Simulation summary

DFT (LDA) gives an atomically thin sheet of BSb [Fmm2, No. 42] (1 layer) a calculated smallest valence-to-conduction band gap at the same k-point of 0.334 eV. DFT-PBEsol gives Re-site W ($\mathrm{W_{Re}}$) (site 3 of 3) in Re$_{7}$B$_{3}$ [P6$_{3}$mc, No. 186] (7.14% W) a near-Fermi-level density of states (DOS, window half-width ≈ 0.4 eV) of 0.506 states/eV per atom. SevenNet-l3i5 (machine-learned potential) predicts that MgInAlO$_{4}$ [R3m, No. 160] has an enthalpy of formation of -2.40 eV per atom. PET-OMat-S (machine-learned potential) predicts that neutral antisite Co on the Al sublattice ($\mathrm{Co_{Al}}$) (next to 8 Al and 4 Mo) in TiMoCoAl$_{5}$ [P4/mmm, No. 123] (32-atom cell, from the pure elements) has a defect formation enthalpy ΔH$_{f}$ of 1.07 eV. DFT (r2SCAN) predicts that a neutral Cu monovacancy ($\mathrm{V_{Cu}}$) (4-fold site) in Cu$_{3}$In$_{2}$AlO$_{6}$ [C2/m, No. 12] (36-atom cell) has a net spin magnetisation per cell of 1 μB and a largest on-site spin moment of 0.178 μB. DFT (LDA) predicts that In$_{2}$AlGaTe$_{4}$ [P3m1, No. 156] (remark: doubtful: the gap is so narrow that the bands may be inverted) has a harmonic mean of the directional hole effective masses of 0.162 mₑ. EAM (force field) predicts that the (110) surface of B2 NiAl [Pm-3m] (10.2 Å film) has a surface energy of 1.89 J/m². DFT (LDA) predicts that 3R-MoS2 [R3m] has an enthalpy of formation of -1.10 eV per atom. In the lab, MoS2 (2H, P63/mmc) shows a formation enthalpy of -276.14 kJ/mol (298 K).